At the r2SCAN level, NiGa [P6/mmm] shows a crystallographic density D_x of 7.69 g/cm^3, an energy above the lowest-energy combination of other phases of -2 meV/atom, an E_coh of 4.15 eV per atom and a total DOS at the Fermi energy of 0.37 per eV per atom.
According to r2SCAN, Ti3TcO [P4/mmm] has a crystallographic density D_x of 6.43 g/cm^3, an energy above the lowest-energy combination of other phases of -17 meV/atom, an E_coh of 6.05 eV per atom and a total DOS at the Fermi energy of 0.52 per eV per atom.
According to r2SCAN, NaLaPt2O6 [Pmn2_1] has a crystallographic density D_x of 8.91 g/cm^3 and an energy above the lowest-energy combination of other phases of 92 meV/atom.
According to r2SCAN+rVV10, KGaS2 [C2/c] has a crystallographic density D_x of 2.95 g/cm^3, an energy above the lowest-energy combination of other phases of -134 meV/atom and an E_coh of 3.77 eV per atom.
According to r2SCAN+rVV10, Os4Te3Se2S3 [R3] has a crystallographic density D_x of 10.64 g/cm^3, an energy above the lowest-energy combination of other phases of 66 meV/atom and an E_coh of 4.97 eV per atom.
According to r2SCAN, Cu2Te [Fm-3m] has a crystallographic density D_x of 7.39 g/cm^3 and an E_coh of 3.26 eV per atom. Experimentally, Cu2Te (phase not stated) has a density of 7.27 g/cm³ and a cohesive energy of 3.18 eV per atom (heats of formation).
At the r2SCAN level, KBaHfTaO6 [F-43m] shows a crystallographic density D_x of 7.66 g/cm^3, an energy above the lowest-energy combination of other phases of -12 meV/atom and an E_coh of 6.73 eV per atom.
According to r2SCAN+rVV10, CaTiCl6 [R-3] has a crystallographic density D_x of 2.55 g/cm^3, an energy above the lowest-energy combination of other phases of 43 meV/atom and an E_coh of 4.07 eV per atom.
According to r2SCAN+rVV10, GeSi2As3 [C2/m] has a crystallographic density D_x of 4.22 g/cm^3, an energy above the lowest-energy combination of other phases of -1 meV/atom and an E_coh of 3.91 eV per atom.
According to r2SCAN, GdTiO3 [Pnma] has a crystallographic density D_x of 7.16 g/cm^3, an energy above the lowest-energy combination of other phases of 2 meV/atom and an E_coh of 6.94 eV per atom.
At the r2SCAN level, NaHg3 [P6/mmm] (non-spin-polarized) shows a crystallographic density D_x of 10.48 g/cm^3, an E_coh of 0.82 eV per atom and a total DOS at the Fermi energy of 0.43 per eV per atom.
At the r2SCAN+U level, Cu4Si3O8 [R-3m] shows a crystallographic density D_x of 5.39 g/cm^3 and an energy above the lowest-energy combination of other phases of 216 meV/atom.
At the r2SCAN level, Y4GeSi3O14 [Pm] shows a crystallographic density D_x of 4.26 g/cm^3, an energy above the lowest-energy combination of other phases of 18 meV/atom and an E_coh of 6.69 eV per atom.
According to r2SCAN+rVV10, Co2AlGe2 [P4/nmm] has a crystallographic density D_x of 7.17 g/cm^3, an energy above the lowest-energy combination of other phases of 171 meV/atom, an E_coh of 4.46 eV per atom and a total DOS at the Fermi energy of 0.42 per eV per atom.
According to r2SCAN, vaterite-type terbium orthoborate [C2/c] has a crystallographic density D_x of 6.57 g/cm^3 and an energy above the lowest-energy combination of other phases of -83 meV/atom.
At the r2SCAN+rVV10 level, MoTeSe [P6_3mc] shows a crystallographic density D_x of 7.29 g/cm^3, an energy above the lowest-energy combination of other phases of 24 meV/atom and an E_coh of 4.24 eV per atom.